{"formula": "LiTaO3", "sg": "R-3c", "case": "+6.75% shear strain between [0001] and [1-100]", "experiment": "unstrained LiTaO3 (trigonal, R3c): refractive index = 2.176 (at 633 nm)", "xc": "G0W0+BSE", "refractive index at 589 nm including excitonic effects": 2.409}
{"formula": "La2Y3LuO9", "sg": "P3m1, no. 156", "case": "-0.8% biaxial strain in the (10-10) plane", "xc": "HSE06+BSE", "refractive index at 589 nm including excitonic effects": 2.149}
{"formula": "strontium zirconium trioxide (SrZrO3)", "sg": "Cmcm, no. 63", "case": "+5.4% shear strain between [100] and [001]", "xc": "HSE06+BSE", "refractive index at 589 nm including excitonic effects": 2.169}
{"formula": "lead(II) zirconate (PbZrO3)", "sg": "Amm2, no. 38", "case": "+1.5% shear strain between [100] and [010]", "experiment": "unstrained PbZrO3 (Pbam): refractive index = 2.18 (at 589 nm, middle principal value)", "xc": "G0W0+BSE", "refractive index at 589 nm including excitonic effects": 2.550}
{"formula": "MgAl2GeO6", "sg": "R3, no. 146", "xc": "HSE06+BSE", "refractive index at 589 nm including excitonic effects": 1.879}
{"formula": "CaMgYTaO6", "sg": "F-43m, no. 216", "xc": "HSE06+BSE", "refractive index at 589 nm including excitonic effects": 2.264}
{"formula": "lanthanum zirconium oxide (La2Zr2O7)", "sg": "C2/m, no. 12", "case": "-1.5% biaxial strain in the (001) plane", "xc": "HSE06+BSE", "refractive index at 589 nm including excitonic effects": 1.989}
{"formula": "C4H12Sn", "sg": "Pnma, no. 62", "xc": "HSE06+BSE", "refractive index at 589 nm including excitonic effects": 1.720}
{"formula": "YLuAl2O6", "sg": "P-3m1, no. 164", "xc": "HSE06+BSE", "refractive index at 589 nm including excitonic effects": 1.980}
{"formula": "LaSnSbO6", "sg": "P-31c, no. 163", "xc": "HSE06+BSE", "refractive index at 589 nm including excitonic effects": 1.907}
{"formula": "Mg3Al2SiO8", "sg": "Cm, no. 8", "case": "+1% biaxial strain in the (010) plane, other dimensions held", "xc": "HSE06+BSE", "refractive index at 589 nm including excitonic effects": 1.793}
{"formula": "BeMgO2", "sg": "I-42d, no. 122", "xc": "HSE06+BSE", "refractive index at 589 nm including excitonic effects": 1.761}